Simulation summary

1. c-BN, silicon-for-boron substitution next to a missing boron atom, charge -1, spin 1/2, about Cs symmetry: DD-PBE0 on HSE06 geometries net spin on all the B atoms -0.01 electrons, net spin on all the N atoms 1.01 electrons, net spin on all the Si atoms 0.00 electrons